First-principles data

According to PBE+SOC, TiTaGe₂Si₂ [F222, no. 22] has a mean density of states in a window of roughly ±0.2 eV centred on E_F of 0.289 states/eV per atom.
At the DFT (LDA) level, VSi₃C₄ [P3m1, no. 156] (constrained to the ZrSi₃C₄ lattice) (remark: doubtful) shows a mean density of states in a window of roughly ±0.2 eV centred on E_F of 0.300 states/eV per atom and a spin polarization ratio near the Fermi energy of -8.73 %.
According to WC, a 2D sheet of zinc aluminum telluride has a mean density of states in a window of roughly ±0.2 eV centred on E_F of 0.205 states/eV per atom.
At the PW91 level, cubic niobium nitride shows a mean density of states in a window of roughly ±0.2 eV centred on E_F of 0.499 states/eV per atom and a mean magnitude of the group velocity on the Fermi surface of 8.168 10⁵ m/s.
At the PW91 level, CdHgPF [P6̄m2, no. 187] shows a mean density of states in a window of roughly ±0.2 eV centred on E_F of 0.131 states/eV per atom.
At the DFT-PBEsol level, ordered FeSe₀.₅Te₀.₅ [P6̄m2, no. 187] shows a mean density of states in a window of roughly ±0.2 eV centred on E_F of 0.989 states/eV per atom and a maximum local spin moment of 1.672 μB.
At the DFT (LDA) level, Mg2HgZnO4 [P4mm] (+3.6% shear strain between [110] and [001]) (remark: doubtful) shows a mean density of states in a window of roughly ±0.2 eV centred on E_F of 0.037 states/eV per atom.
At the DFT-PBE level, Pd₃Cu₃Sn₂ [Pmm2, no. 25] shows a mean density of states in a window of roughly ±0.2 eV centred on E_F of 0.382 states/eV per atom.
According to DFT-PBE, MgS₃ [Pmm2, no. 25] (remark: doubtful) has a mean density of states in a window of roughly ±0.2 eV centred on E_F of 0.136 states/eV per atom.
At the DFT-PBEsol level, PtIn₂ [Fm3̄m, no. 225] (constrained to the PtSn₂ lattice) shows a mean density of states in a window of roughly ±0.2 eV centred on E_F of 0.398 states/eV per atom and a mean magnitude of the group velocity on the Fermi surface of 10.96 10⁵ m/s.
According to revPBE, ordered PtNiGe₀.₅Si₁.₅ [Pm, no. 6] has a mean density of states in a window of roughly ±0.2 eV centred on E_F of 0.341 states/eV per atom.
At the revPBE+D3(BJ) level, ordered In₀.₆₂₅Ga₀.₃₇₅ [Pmmm, no. 47] (+6.75% [001]/[010] shear strain) (remark: doubtful) shows a mean density of states in a window of roughly ±0.2 eV centred on E_F of 0.398 states/eV per atom.
According to DFT (r2SCAN), ordered Al₀.₇₅In₀.₂₅ [I4/mmm, no. 139] (biaxial ε_∥ = +2%, (001) plane) has a mean density of states in a window of roughly ±0.2 eV centred on E_F of 0.398 states/eV per atom and a mean magnitude of the group velocity on the Fermi surface of 14.24 10⁵ m/s.
At the optB88-vdW level, MgReSbBi [I4/mmm] (at 1 GPa) shows a mean density of states in a window of roughly ±0.2 eV centred on E_F of 0.793 states/eV per atom.
At the RPBE level, Hg2AsF [R3m] shows a mean density of states in a window of roughly ±0.2 eV centred on E_F of 0.223 states/eV per atom.
At the DFT-PBE level, ordered Ta₀.₅Nb₀.₅MoP₂ [P3m1, no. 156] (+3.6% [11̄00]/[0001] shear strain) shows a mean density of states in a window of roughly ±0.2 eV centred on E_F of 0.458 states/eV per atom, an energy difference ΔE with respect to the unstrained lattice of 11.05 meV atom⁻¹ and a τ of 6.436 GPa.
According to DFT (r2SCAN), SnSi6C3 [Cm] has a mean density of states in a window of roughly ±0.2 eV centred on E_F of 0.194 states/eV per atom.
At the DFT-PBEsol level, MoFeIn [I4mm, no. 107] (constrained to the MoFeAl lattice) shows a mean density of states in a window of roughly ±0.2 eV centred on E_F of 0.968 states/eV per atom, a mean magnitude of the group velocity on the Fermi surface of 2.542 10⁵ m/s, a spin polarization ratio near the Fermi energy of -1.52 % and a maximum local spin moment of 0.175 μB.
According to SCAN, Mg₂Co₃Pt₃C₂ [P4̄m2, no. 115] (remark: doubtful: the cells may be in different spin or electronic states, so their differences needn't come from the stated change) has a mean density of states in a window of roughly ±0.2 eV centred on E_F of 0.312 states/eV per atom.
At the AM05 level, A15-type V₃Ge shows a mean density of states in a window of roughly ±0.2 eV centred on E_F of 1.556 states/eV per atom.
At the RPBE level, hafnium nitride [P6₃/mmc, no. 194] (starting from the NiAs-type structure) shows a mean density of states in a window of roughly ±0.2 eV centred on E_F of 0.366 states/eV per atom and a mean magnitude of the group velocity on the Fermi surface of 5.050 10⁵ m/s.
According to SCAN, InAl [Pm-3m] has a mean density of states in a window of roughly ±0.2 eV centred on E_F of 0.430 states/eV per atom.
According to DFT-PBEsol, ZrRu [Pm-3m] (on the lattice of TiRu) has a mean density of states in a window of roughly ±0.2 eV centred on E_F of 0.297 states/eV per atom, a mean magnitude of the group velocity on the Fermi surface of 8.116 10⁵ m/s, a Drude ħω_p (rms average over x, y and z) of 6.572 eV and a product of resistivity and electron mean free path, averaged over directions of 10.35 10⁻¹⁶ Ω m².
According to optB88-vdW, Mn3Co3Ni2N2 [Pmmm] has a mean density of states in a window of roughly ±0.2 eV centred on E_F of 0.954 states/eV per atom, a spin polarization ratio near the Fermi energy of -11.92 % and a maximum local spin moment of 2.436 μB.